Simulation summary

## PdPtCa2 (P4/mmm, no. 123)
HSE12s results
theoretical energy band gap: 0.00 eV

## PF3 (Ama2, no. 40), P = 1 GPa
HSE06+D3(BJ) results
theoretical energy band gap: 7.26 eV

## AlIn2P2As (Cm, no. 8), P = 1.5 GPa
HSE06 results
theoretical energy band gap: 1.75 eV

## LiRbSeO4 (F-43m, no. 216), same cell size and shape as CsLiSeO4
LAK results
theoretical energy band gap: 4.44 eV

## Zn2HgMg2Se5 (I-4m2, no. 119), P = 1 GPa
HISS+SOC results
theoretical energy band gap: 2.21 eV

## GaIn4As3Sb2 (R3m, no. 160), P = 1.5 GPa
HSE12s results
theoretical energy band gap: 0.00 eV

## In2Au2Ag (P-3m1)
HSE06 results
theoretical energy band gap: 0.00 eV

## MnLaSi3 (Fmm2, no. 42)
PBEsol+DMFT results
theoretical energy band gap: 0.00 eV